First-principles data

compound; symmetry; functional; remark; mixing enthalpy with respect to I4mm Rb2WClBr5 and I4mm Rb2WClI5 [meV per atom]
Rb2WClI2Br3; Fmm2; r2SCAN meta-GGA; doubtful: the cell and its end members may not have kept one structure; 3.602
Rb2WClI3Br2; Cm; PET-MAD-S 1.6 (machine-learned potential); doubtful: the cell and its end members may not have kept one structure; -0.196